Within DFT (r2SCAN), tetragonal Zn₅SeS₄ (I-4, no. 82) is found to have a density of 4.40 g/cm³, an energy above competing phases of 4 meV/atom and a cohesive energy of 3.11 eV/atom.
tetragonal Al₅RhSc(113) surface (P4/mmm, no. 123) was studied in DFT (r2SCAN), where its surface energy equals 1.63 J/m2.
A dilute S dopant in tetragonal NbTiN₂ (P4/mmm, no. 123) was studied in DFT (r2SCAN), where its heat of solution of S on N's site equals 0.08 eV, its heat of solution of S on N's site at saturation equals 2.00 eV and its change of volume by one atom of S on N's site equals 10.9 Å³.
rock salt ZrSe was studied in DFT (r2SCAN), where its volume equals 20.5 Å³/atom.
Within r2SCAN+rVV10, hexagonal Mo₃Se₄ (P6₃/m, no. 176) is found to have a bulk modulus of 73 GPa.
V_O (q = 0) in orthorhombic SrFe₂O₉P₂ (Pnma, no. 62) was studied in r2SCAN+U, where its change of the net moment by a vacancy equals 0.00 μB.
Within DFT-PBEsol, Hf3GaC2 (P63/mmc) is found to have an energy of formation of -0.90 eV/atom.
Within the study of a defect in DD-RSH-CAM (with r2SCAN's lattice and size correction), V_O in rhombohedral InY₃O₆ (R-3, no. 148) is found to have a defect's deepest level by DD-RSH-CAM, from the nearer band edge of 2.70 eV and an anion vacancy's donor level below the conduction-band bottom, by DD-RSH-CAM of 2.42 eV.
orthorhombic SrO₂H₂(201) surface (Pnma, no. 62) was studied in r2SCAN+rVV10, where its surface energy equals 0.45 J/m2.
Within DFT (r2SCAN), tetragonal AlZn₂Ta(111) surface (P4/mmm, no. 123) (remark: on (111), C next to Al and Ta, H to Ta) is found to have an energy of CH4's fragments side by side in r2SCAN of -0.28 eV.
Within G₀W₀@r2SCAN (with r2SCAN's spin-orbit coupling added), tetragonal zircon VBiO₄ (I4₁/amd, no. 141) is found to have a calculated least direct gap by G0W0 with spin-orbit coupling of 3.95 eV and a calculated excess of the least direct gap over the band gap by G0W0 with spin-orbit coupling of 0.00 eV.
Within DFT (LDA), monoclinic GaZr₁₅Si₁₆ (C2, no. 5) is found to have an energy of formation of -0.90 eV/atom.
ThCu4Zn2 (I4/mmm) was studied in DFT (r2SCAN), where its shear modulus equals 52 GPa and its Young's modulus equals 136 GPa.
Within hybrid DFT (HSE06), monoclinic V₂P₃O₁₀ (P2₁/m, no. 11) is found to have a calculated least direct gap of 1.72 eV.
Within DFT (r2SCAN), monoclinic In₅Se (C2/m, no. 12) is found to have a bulk modulus of 33 GPa.
Within DFT (r2SCAN), orthorhombic Rh₁₄Mg₅B₁₀ (Fmmm, no. 69) is found to have a density of 7.61 g/cm³, an energy above competing phases of 35 meV/atom, a cohesive energy of 5.56 eV/atom and a states at Fermi level of 0.18 per eV per atom.
tetragonal Al₂GeSe (I-42d, no. 122) was studied in DFT (r2SCAN), where its energy of formation equals -0.44 eV/atom.
hexagonal Pd₆LaAs₄ (P-6m2, no. 187) was studied in DFT (r2SCAN), where its shear modulus equals 28 GPa and its Young's modulus equals 79 GPa.
Within HSE06 with spin-orbit coupling where it matters, at 300 K, trigonal Mg₂BaP₂ (P-3m1, no. 164) is found to have a density-of-states mass of the holes in HSE06 of 1.04 mₑ.
Within DFT (r2SCAN), Rb3Ca2F7 (P42/mnm) is found to have a volume of 18.7 Å³/atom.
Within DFT-PBEsol, the (10-11) surface of Ba3Pt8Tl (R3m) is found to have a surface energy of 1.16 J/m2.
As_Te in rhombohedral Mg₂TeSe (R3m, no. 160) was studied in the study of a defect (r2SCAN+rVV10, along one configuration coordinate), where its width of the defect's emission band at half its height, at 300 K equals 0.36 eV and its defect's Huang-Rhys factor equals 14.0.
Within r2SCANh, hexagonal MoN₂ (P-6m2, no. 187) is found to have an energy of formation of -0.38 eV/atom.
orthorhombic In₃CuSb₂Te₂ (Cmm2, no. 35) was studied in hybrid DFT (HSE06), where its calculated least direct gap equals 0.58 eV and its calculated band gap with spin-orbit coupling equals 0.42 eV.
Within DFT (r2SCAN), Agᵢ in orthorhombic Zr₂HfN₄ (Cmcm, no. 63) (remark: may include the filling of a band) is found to have a binding energy of one added Ag atom of -4.54 eV.
Within the study of adsorption in BEEF-vdW (on RPBE's structures), hexagonal NbSi₂(11-21) surface is found to have a spread of the adsorption energy of O over BEEF-vdW's ensemble of 0.23 eV.
Mo_Ta in rhombohedral NbTaLi₂O₆ (R3, no. 146) was studied in the study of a defect (r2SCAN, along one configuration coordinate), where its width of the defect's emission band at half its height, at 300 K equals 0.70 eV and its defect's Huang-Rhys factor equals 12.4.
triclinic PtBi₂₄As₇S₄₈ (P1, no. 1) was studied in hybrid DFT (HSE06), where its calculated least direct gap equals 1.51 eV.
Within DFT (r2SCAN), trigonal Al₂CoF₉ (P-3m1, no. 164) is found to have a volume of 12.3 Å³/atom.
triclinic Cu₇KP₁₆ (P1, no. 1) was studied in DFT (r2SCAN), where its energy of formation equals -0.12 eV/atom.
orthorhombic WTa₆₃N₆₄ (Fmmm, no. 69) was studied in DFT (r2SCAN), where its density equals 15.08 g/cm³, its energy above competing phases equals 370 meV/atom, its cohesive energy equals 7.35 eV/atom and its states at Fermi level equals 0.28 per eV per atom.
Within r2SCAN+rVV10, monoclinic Zn₂CaSe₃ (Cc, no. 9) is found to have a net moment of 0.00 μB/atom.